Crystal & Symmetry & Case & Method & Remark & Result \\
\hline
Zn2SiO4 & P4122 & (001) surface & r2SCAN & - & E$_{surf}$ 1.07 J/m² \\
cuprous ferrite (CuFeO$_{2}$) & R3c, no. 161 & - & r²SCAN+U & - & modulus of rigidity (G) 14 GPa; Young's modulus of elasticity 39 GPa \\
LiNiPd$_{2}$ & P4/mmm, no. 123 & - & r2SCAN & the magnetic order is undecided & magnetic moment 0.36 μB/atom \\
alpha-manganese sulfate & - & - & r²SCAN+U with spin-orbit coupling & - & angle of spin canting 0.10 degrees; weak ferromagnetic moment per magnetic atom 0.009 μ_B \\
MgTa$_{2}$N$_{4}$ & Cc, no. 9 & - & r2SCAN & - & mass density 8.56 g cm⁻³; E$_{compound}$ − E$_{competing}$ phases 24 meV per atom; cohesion energy 6.52 eV/atom \\
FeSi$_{3}$ & P2/m, no. 10 & - & r2SCAN & - & formation energy per atom -0.13 eV/atom \\
DyF6K3 & P3m1 & - & HSE06 & 4f levels left out & theoretical smallest direct gap 6.97 eV; theoretical band-gap energy (incl. SOC) 6.90 eV \\
Bi2SbTe5 & P4/mmm & - & r²SCAN+rVV10 & - & theoretical electronic band gap 0.00 eV \\